First-principles data

* CuMnAs (P4/nmm), -3% biaxial strain in the (001) plane: HSE12 (remark: not the ground state; doubtful: it relaxed to a cell whose proportions differ from the given one's by over 8%) total magnetic moment per atom 1.63 Bohr magnetons per atom
* cubic AgNb$_6$Ta (Pm$\bar{3}$): BLYP (remark: doubtful: the average over energy may be far from the value at the Fermi level itself, and can even change the other way) electronic DOS in a window of about ±0.2 eV centered on the Fermi energy 1.490 states/eV per atom
* tetragonal MgN$_2$Ti (I4$_1$/amd), lattice fixed to that of MgTaN$_2$: MACE-MPA-0 (machine-learned potential) (remark: without LO-TO splitting) maximum zone-center phonon frequency (no LO-TO splitting) 495 cm-1
* LaY3Sb2Se2 (Pm), -0.5% biaxial strain in the (100) plane: DFT (r2SCAN) frequency of the lowest Γ-point optical mode (negative values denote imaginary frequencies) 67.20 cm-1